DFT results

gas-phase reaction e + ZrCl3(O2CH) → ZrCl2(O2CH) + Cl⁺ + 2e by ωB97M-V//ωB97X-D3(BJ) (remark: not checked against measurements) => thermochemical threshold Eth(0 K) 17.64 eV
the gas-phase ion-pair formation e⁻ + ZnMe(OiPr) → Zn(OiPr)⁻ + CH3⁺ + e⁻ by ωB97M-V//ωB97X-D3(BJ) (remark: not checked against measurements) => thermochemical threshold Eth(0 K) 11.25 eV
the gas-phase dissociative electron attachment e⁻ + AlMe2(iPr) → AlMe2⁻ + iPr by r2SCAN-D4//ωB97X-D3(BJ) (remark: not checked against measurements) => thermochemical threshold Eth(0 K) 2.01 eV
reaction TiOBr(g) + e⁻ → TiBr⁻(g) + O(g) by r2SCAN-D4//ωB97X-D3(BJ) (remark: not checked against measurements) => thermochemical threshold Eth(0 K) 6.15 eV
electron-induced cleavage of a free NbO(OH)3 molecule into neutral NbO(OH)2, the OH⁺ fragment ion and 2 outgoing electrons by PBE0-D3(BJ)//ωB97X-D3(BJ) (remark: not checked against measurements) => thermochemical threshold Eth(0 K) 17.96 eV
gas-phase dissociative ionization e⁻ + tBu-amd → CH3CNC(CH3)3⁺ + NtBu + 2 e⁻, parent molecule: the neutral radical of the N,N'-di-tert-butylacetamidinato ligand by ωB97M-V//ωB97X-D3(BJ) (remark: not checked against measurements) => thermochemical threshold Eth(0 K) 8.41 eV
AsF2⁺ formation from gas-phase AsF2Cl (e⁻ + AsF2Cl → AsF2⁺ + Cl + 2e⁻) by B2GP-PLYP-D3(BJ)//ωB97X-D3(BJ) (remark: not checked against measurements) => thermochemical threshold Eth(0 K) 12.46 eV
reaction SiO(OH)(g) + e⁻ → Si(OH)⁻(g) + O(g) by CCSD(T)//ωB97X-D3(BJ) (remark: not checked against measurements) => thermochemical threshold Eth(0 K) 5.24 eV
gas-phase dissociative attachment (e + AsH2(SH) → SH⁻ + AsH2) by CCSD(T)//ωB97X-D3(BJ) (remark: not checked against measurements) => thermochemical threshold Eth(0 K) 0.26 eV
gas-phase dissociative electron attachment e⁻ + YH(OMe)2 → Y(OMe)2 + H⁻ by CCSD(T)//ωB97X-D3(BJ) (remark: not checked against measurements) => thermochemical threshold Eth(0 K) 2.20 eV
electron-impact fragmentation of SiH4 gas into the cation SiH3⁺ and the atomic anion H⁻ by PBE0-D3(BJ)//ωB97X-D3(BJ) (remark: not checked against measurements) => thermochemical threshold Eth(0 K) 11.34 eV
gas-phase dissociative electron attachment e⁻ + TiCl(NMe2)2 → TiCl(NMe2)⁻ + NMe2 by B2GP-PLYP-D3(BJ)//ωB97X-D3(BJ) (remark: not checked against measurements; a ground state's spin is unsure; spin-contaminated) => thermochemical threshold Eth(0 K) 3.09 eV
the gas-phase ion-pair formation e⁻ + ZnMe(dmp) → ZnMe⁻ + dmp⁺ (rearranged) + e⁻, dmp: 3-dimethylaminopropyl by r2SCAN-D4//ωB97X-D3(BJ) (remark: not checked against measurements) => thermochemical threshold Eth(0 K) 7.52 eV
gas-phase reaction e + ReO2Cl2 → ReO2Cl + Cl⁺ + 2e by r2SCAN-D4//ωB97X-D3(BJ) (remark: not checked against measurements) => thermochemical threshold Eth(0 K) 16.51 eV
dissociation of an isolated MnI3 molecule into MnI2 and I⁻ upon capture of a free electron by CCSD(T)//ωB97X-D3(BJ) (remark: not checked against measurements) => thermochemical threshold Eth(0 K) -2.27 eV
gas-phase dissociative ionization e⁻ + IrCp(PF3) → IrCp + PF3⁺ + 2 e⁻ by B2GP-PLYP-D3(BJ)//ωB97X-D3(BJ) (remark: not checked against measurements; a ground state's spin is unsure) => thermochemical threshold Eth(0 K) 14.27 eV
dissociation of an isolated C2F5Br molecule into CF3CFBr and F⁻ upon capture of a free electron, parent molecule: bromopentafluoroethane by CCSD(T)//ωB97X-D3(BJ) (remark: not checked against measurements) => thermochemical threshold Eth(0 K) 1.60 eV
gas-phase dissociative electron attachment e⁻ + GeCl3(OEt) → GeCl2(OEt) + Cl⁻ by PBE0-D3(BJ)//ωB97X-D3(BJ) (remark: not checked against measurements) => thermochemical threshold Eth(0 K) 0.30 eV
dissociation of an isolated AsCl2(NCO) molecule into AsCl(NCO) and Cl⁻ upon capture of a free electron by r2SCAN-D4//ωB97X-D3(BJ) (remark: not checked against measurements) => thermochemical threshold Eth(0 K) -0.38 eV
gas-phase ion-pair formation e⁻ + Hnacnac → CH3NC(CH3)CHC(CH3)NH⁺ (rearranged) + CH3⁻ + e⁻, parent molecule: N,N'-dimethyl-2,4-pentanediimine (enamine) by r2SCAN-D4//ωB97X-D3(BJ) (remark: not checked against measurements) => thermochemical threshold Eth(0 K) 7.79 eV
electron-induced cleavage of a free InH2(OH2) molecule into neutral InH2, the H2O⁺ fragment ion and 2 outgoing electrons by B2GP-PLYP-D3(BJ)//ωB97X-D3(BJ) (remark: not checked against measurements) => thermochemical threshold Eth(0 K) 12.81 eV
electron-induced cleavage of a free Ni(CO)(PH3) molecule into neutral Ni(PH3), the CO⁺ fragment ion and 2 outgoing electrons by r2SCAN-D4//ωB97X-D3(BJ) (remark: not checked against measurements) => thermochemical threshold Eth(0 K) 16.38 eV
gas-phase dissociative electron attachment e⁻ + Ru(EtCp)(CO) → Ru(EtCp)⁻ + CO by B2GP-PLYP-D3(BJ)//ωB97X-D3(BJ) (remark: not checked against measurements; a ground state's spin is unsure) => thermochemical threshold Eth(0 K) 2.04 eV
gas-phase dissociative ionization e⁻ + MoCpH → MoH + Cp⁺ + 2 e⁻ by ωB97M-V//ωB97X-D3(BJ) (remark: not checked against measurements; a ground state's spin is unsure) => thermochemical threshold Eth(0 K) 11.45 eV